First-principles data

* Ta2NbTe6 in C2/m: r2SCAN+rVV10 mean Bader charge (Ta) 1.28 e, mean Bader charge (Nb) 1.05 e, mean Bader charge (Te) -0.60 e
* Ag8AuTe6 in R-3: r2SCAN+rVV10 mean Bader charge (Ag) 0.11 e, mean Bader charge (Au) -0.14 e, mean Bader charge (Te) -0.12 e
* H6Si2O in P212121: r2SCAN+rVV10 mean Bader charge (H) -0.69 e, mean Bader charge (Si) 2.93 e, mean Bader charge (O) -1.70 e
* ScMgZrZn in F-43m: r²SCAN mean Bader charge (Sc) 1.28 e, mean Bader charge (Mg) 1.02 e, mean Bader charge (Zr) -0.04 e, mean Bader charge (Zn) -2.27 e
* ordered Ba0.5Sr0.5O in P4/mmm: r²SCAN mean Bader charge (Ba) 1.46 e, mean Bader charge (Sr) 1.55 e, mean Bader charge (O) -1.51 e
* 2H-niobium diselenide: r2SCAN+rVV10 mean Bader charge (Nb) 1.53 e, mean Bader charge (Se) -0.76 e
* strontium orthogermanate in Fddd: r²SCAN mean Bader charge (Sr) 1.63 e, mean Bader charge (Ge) 2.38 e, mean Bader charge (O) -1.41 e
* Sc3CuAl3Si2 in P-62m: r²SCAN mean Bader charge (Sc) 1.48 e, mean Bader charge (Cu) -2.52 e, mean Bader charge (Al) 1.04 e, mean Bader charge (Si) -2.52 e
* C12H10CuN2O6 in Cc: r2SCAN+rVV10 mean Bader charge (N) -1.27 e, mean Bader charge (H) 0.24 e, mean Bader charge (Cu) 1.20 e, mean Bader charge (C) 0.52 e, mean Bader charge (O) -1.22 e
* calcium magnesium oxide in Pmmn: r²SCAN mean Bader charge (Ca) 1.50 e, mean Bader charge (Mg) 1.74 e, mean Bader charge (O) -1.62 e
* Na2RhO3 in C2/m: r²SCAN mean Bader charge (Na) 0.86 e, mean Bader charge (Rh) 1.54 e, mean Bader charge (O) -1.09 e
* CaZn11 in I41/amd: r²SCAN mean Bader charge (Ca) 1.39 e, mean Bader charge (Zn) -0.13 e
* Ag3Au4Ga2 in C2/m: r²SCAN mean Bader charge (Ag) 0.18 e, mean Bader charge (Au) -0.46 e, mean Bader charge (Ga) 0.65 e
* YZr3 in Pmmn: r²SCAN mean Bader charge (Y) 1.13 e, mean Bader charge (Zr) -0.38 e
* YMg3Cu2 in P63/mmc: r²SCAN mean Bader charge (Y) 1.50 e, mean Bader charge (Mg) 1.30 e, mean Bader charge (Cu) -2.70 e
* nickel germanide in P4/nmm: r²SCAN mean Bader charge (Ni) -0.12 e, mean Bader charge (Ge) 0.12 e
* Ta3Ir5 in Cmmm: r²SCAN mean Bader charge (Ta) 1.53 e, mean Bader charge (Ir) -0.92 e
* Sr4MnRuO8 in P4/mmm: r2SCAN+U mean Bader charge (Sr) 1.59 e, mean Bader charge (Mn) 1.94 e, mean Bader charge (Ru) 1.90 e, mean Bader charge (O) -1.28 e
* Ca4Pd3Zn in I4/mcm: r²SCAN mean Bader charge (Ca) 1.28 e, mean Bader charge (Pd) -1.71 e, mean Bader charge (Zn) 0.00 e
* Ba2Rh2SnSi in P4mm: r2SCAN+rVV10 mean Bader charge (Ba) 0.98 e, mean Bader charge (Rh) -0.90 e, mean Bader charge (Sn) -0.31 e, mean Bader charge (Si) 0.16 e
* Y3Au4Sn4 in Immm: r²SCAN mean Bader charge (Y) 1.70 e, mean Bader charge (Au) -0.99 e, mean Bader charge (Sn) -0.29 e
* AgNiPtO4 in Imma: r2SCAN+U mean Bader charge (Ag) 0.80 e, mean Bader charge (Ni) 1.39 e, mean Bader charge (Pt) 1.60 e, mean Bader charge (O) -0.95 e
* Rb2SnTe3 in P-1: r2SCAN+rVV10 mean Bader charge (Rb) 0.80 e, mean Bader charge (Sn) 0.79 e, mean Bader charge (Te) -0.80 e
* BiCu6S6 in Cm: r²SCAN mean Bader charge (Bi) 1.35 e, mean Bader charge (Cu) 0.58 e, mean Bader charge (S) -0.80 e
* SrCaPdSi3 in Fmmm: r²SCAN mean Bader charge (Sr) 1.39 e, mean Bader charge (Ca) 1.42 e, mean Bader charge (Pd) -1.11 e, mean Bader charge (Si) -0.57 e
* Ba3Pt4Zn7 in C2/m: r²SCAN mean Bader charge (Ba) 1.26 e, mean Bader charge (Pt) -1.26 e, mean Bader charge (Zn) 0.18 e
* LaZn9Ga3 in C2/m: r²SCAN mean Bader charge (La) 1.37 e, mean Bader charge (Zn) -0.06 e, mean Bader charge (Ga) -0.27 e
* CaAgScSe3 in P21/m: r²SCAN mean Bader charge (Ag) 0.11 e, mean Bader charge (Ca) 1.53 e, mean Bader charge (Sc) 1.80 e, mean Bader charge (Se) -1.15 e
* VMn4Co10Ge5 in R-3m: r²SCAN mean Bader charge (V) 1.06 e, mean Bader charge (Mn) 0.60 e, mean Bader charge (Co) -0.29 e, mean Bader charge (Ge) -0.12 e
* Y6InAs2Se3 in C2/m: r2SCAN+rVV10 mean Bader charge (Y) 1.73 e, mean Bader charge (In) -1.88 e, mean Bader charge (As) -1.95 e, mean Bader charge (Se) -1.54 e
* Ra3CaF8 in I4/mmm: r²SCAN mean Bader charge (Ra) 1.74 e, mean Bader charge (Ca) 1.73 e, mean Bader charge (F) -0.87 e
* Na2PdF4 in P21/c: r²SCAN mean Bader charge (Na) 0.91 e, mean Bader charge (Pd) 1.09 e, mean Bader charge (F) -0.73 e